Computed values

Crystal & System & Method & Remark & Calculated minimum direct band gap [eV] \\
\hline
A-type dipraseodymium trioxide & using the r²SCAN-relaxed structure & an optimally tuned hybrid & 4f levels left out & 6.09 \\